Within GGA-PBEsol, the band of the Al-O stretch of O bonded to two Al and C (mixed with the rock of CH3 bonded to C; skeletal bend at Al bonded to C and three O; one mode per cell) at the reacting site after the step O-SiMe3* + [AlMe2(OiPr)]2 → O-Al2Me3(OiPr)2* + SiMe4 (earlier: SiMe3(NMe2) binds at O-H and loses NMe2 as HNMe2) on low-cristobalite SiO₂(101) (single-silanol coverage: 4.9 nm⁻²) (1.6 nm² cell) (remark: such values missed their lab check in r2SCAN+rVV10; the product may have lower forms) is found to have a band position (harmonic approximation) of 472 cm^-1.